{"compound": "a-SiO2 (4.1 OH/nm²)", "system": "reaction O-H* + WF6 → O-WF5* + HF at a full inhibitor layer of bis(dimethylamino)dimethylsilane (bound by SiMe2(NMe2)2 + H* → SiC4H12N* + C2H7N; 2.1 per nm²), 1.45 nm² cell, gas at 10 Pa", "method": "transition-state theory on optB88-vdW//r²SCAN+rVV10", "remark": "not checked against measurements; one patch of a glass that a learned potential made; the slab has a lower form; with estimated vibrations", "Arrhenius activation energy of the reaction from the adsorbed state (400 °C) [eV]": 1.29, "log10 of the rate constant of the reaction from the adsorbed state in s⁻¹ (400 °C)": 0.9, "log10 of the reverse rate constant in s⁻¹ (400 °C)": 7.3, "log10 of the reaction probability per collision (400 °C)": -11.4}